Calculated properties

Calculations on Cl on C's site next to Sc on Si's site in 4H-SiC (P63mc) (4H polytype, charge +1, spin 1/2, on the quasi-cubic site of C and the quasi-cubic site of Si, about Cs symmetry, nucleus: Sc with 4 C at 2.06 to 2.36 Å and 1 Cl at 2.49 Å, part of the defect, 4.11 Å from the atom with the most spin) with HSE06 (remark: transition-metal guests' couplings missed their lab check) yield an isotropic ⁴⁵Sc hyperfine coupling constant A_iso of 0.12 MHz and a ⁴⁵Sc dipolar hyperfine coupling constant T (A_∥ = a_iso + 2T) of 0.50 MHz.
Calculations on Sc on Al's site in alpha-Al2O3 (R-3c) (charge +1, spin 1/2, about C1 symmetry, nucleus: Sc with 6 O at 1.98 to 2.12 Å, part of the defect, 4.29 Å from the atom with the most spin) with HSE06 (remark: transition-metal guests' couplings missed their lab check) yield an isotropic ⁴⁵Sc hyperfine coupling constant A_iso of 4.70 MHz and a ⁴⁵Sc dipolar hyperfine coupling constant T (A_∥ = a_iso + 2T) of 1.75 MHz.
With HSE06, we obtain for the Ge_Al-Sc_Al complex in 2H-aluminum nitride (charge 0, spin 1/2, about C1 symmetry, nucleus: Sc with 4 N at 2.05 to 2.10 Å, part of the defect, 2.86 Å from the atom with the most spin) (remark: transition-metal guests' couplings missed their lab check; this charge is never the stable one) an isotropic ⁴⁵Sc hyperfine coupling constant A_iso of 25.0 MHz and a ⁴⁵Sc dipolar hyperfine coupling constant T (A_∥ = a_iso + 2T) of 22.0 MHz.
With PBEsol on HSE06 geometries, we obtain for the Ca_Ga-Sc_Ga complex in α-gallium(III) nitride (charge +1, spin 1, about Cs symmetry, nucleus: Sc with 4 N at 2.02 to 2.08 Å, part of the defect, 4.84 Å from the atom with the most spin) (remark: transition-metal guests' couplings missed their lab check) an isotropic ⁴⁵Sc hyperfine coupling constant A_iso of -0.64 MHz and a ⁴⁵Sc dipolar hyperfine coupling constant T (A_∥ = a_iso + 2T) of -0.04 MHz.
Calculations on the F_O-Sc_Mg complex in rocksalt magnesia (charge +1, spin 1/2, about C2v symmetry, nucleus: Sc with 5 O at 2.12 to 2.20 Å and 1 F at 2.26 Å, part of the defect and with the most spin) with r2SCAN on HSE06 geometries (remark: transition-metal guests' couplings missed their lab check; the orbital term is left out, and may be large) yield an isotropic ⁴⁵Sc hyperfine coupling constant A_iso of -95.4 MHz and a ⁴⁵Sc dipolar hyperfine coupling constant T (A_∥ = a_iso + 2T) of -38.3 MHz.
Calculations on the Nb_Hf-Sc_Hf complex in baddeleyite-type hafnium dioxide (charge +1, spin 1/2, about C1 symmetry, nucleus: Sc with 7 O at 2.12 to 2.28 Å, part of the defect, 2.19 Å from the atom with the most spin) with r2SCAN on HSE06 geometries (remark: transition-metal guests' couplings missed their lab check) yield an isotropic ⁴⁵Sc hyperfine coupling constant A_iso of -13.5 MHz and a ⁴⁵Sc dipolar hyperfine coupling constant T (A_∥ = a_iso + 2T) of 0.28 MHz.